crystal; space group; case; theory; remark; result
gaseous P4; -; name: tetraphosphorus; PBE0-D3(BJ)//ωB97X-D3(BJ); -; VIE 9.63 eV
cobalt metal; P6_3/mmc, No. 194; freestanding [10-10]-oriented nanowire, 0.93 nm in diameter,, 28 atoms per repeat, 300 K, current along the wire; r2SCAN on rescaled PBEsol geometries; not checked against measurements; "ballistic-limit conductance (chemical potential shift Δμ = -0.2 eV) 8.12 G₀; ballistic-limit conductance (chemical potential shift Δμ = -0.1 eV) 8.11 G₀; ballistic-limit conductance (chemical potential shift Δμ = +0.1 eV) 6.96 G₀; ballistic-limit conductance (chemical potential shift Δμ = +0.2 eV) 6.79 G₀"
gas-phase ion-pair formation e⁻ + BHEt2 → BHEt⁺ + C2H5⁻ + e⁻; -; -; B2GP-PLYP-D3(BJ)//ωB97X-D3(BJ); not checked against measurements; thermochemical onset at 0 K 11.33 eV
a regular O atom near the interface of amorphous Al2O3 on amorphous InGaZn4O7; -; 1.3 Å into the amorphous Al2O3 from interface 2, total charge +1, reaction: O-H → H on another O, sought towards the channel's middle; HSE06 hybrid DFT; "one path at one site in one model; the products have a lower arrangement; not checked against measurements"; reverse barrier 0.33 eV
N in place of O at the 180° domain wall on (010) in polar orthorhombic (Pca21) Hf0.5Zr0.5O2; -; with the tetragonal pattern kept and the polar layers in register, cations ordered in planes that alternate along c, at +1% biaxial strain across the polar axis, charge -1, defect at (0.25, 0.75, 0.25) of the non-polar parent's cell, 3-fold O site, one defect per 53 Å² of wall, wall moving with oxygen staying in its cation tetrahedron; PBEsol on r2SCAN+rVV10 geometries; "not checked against measurements; the wall slides freely from some places; uncorrected for its images' field, which can attract the wall"; "overall migration barrier of the domain wall past the defect in the easier direction 0.347 eV; ΔE_barrier for the DW to pass the defect, overall, harder direction 0.354 eV"
bond scission of adsorbed CH2OH that gives CH2* and OH* on the Si-terminated (111) surface of CoSi2; -; -; rev-vdW-DF2; -; "C-O bond length in the transition state (breaking bond) 1.82 Å; absolute value of the transition-state imaginary frequency, frozen slab 304 cm^-1; net adsorbate charge at the transition state from Bader analysis -0.66 e; ZPE difference between transition state and initial state -0.05 eV"
Ca2MgPt2 intermetallic; Immm, No. 71; r2SCAN structure, axes a < b < c; LAK; -; average Fermi velocity 7.70 ×10⁵ m/s
diamond cubic elemental silicon; -; Sn–vacancy pair (Sn_Si–V_Si), in its lowest form at each charge; r2SCAN meta-GGA; -; "relaxation volume ΔV_rel of the -1 charge state, Fermi energy at the valence band edge -10.9 Å³; relaxation volume in charge state -1 with the Fermi level at the conduction band minimum -8.1 Å³; lowest (most negative or least positive) strain derivative of the formation energy among defect orientations, (001) biaxial tension, charge state -1, Fermi level at the valence band maximum 70 meV/%; maximum dE_f/dε over defect orientations for biaxial tensile strain in the (001) plane, q = -1, E_F at the VBM 110 meV/%; minimum ∂E_form/∂ε over orientations, uniaxial tension along [110] with lateral relaxation, charge state -1, Fermi level at E_v -46 meV/%; maximum strain derivative of the defect formation energy over orientations, uniaxial tension along [110], charge state -1, Fermi level at the VBM 112 meV/%"